Compound, Space group, System, Method, Remark, Top optical phonon [cm⁻¹]
MgCdZnO3, "P-3m1, #164", -, r²SCAN, without LO-TO splitting, 614
RhPt2Cu, "Pmmm, #47", using the CoPt2Cu cell parameters, PBEsol, without LO-TO splitting, 260
Ni2AuAg3, P4/mmm, -, EAM (force field), without LO-TO splitting, 214
CdGePAs, "I2_12_12_1, #24", -, PBEsol, without LO-TO splitting, 351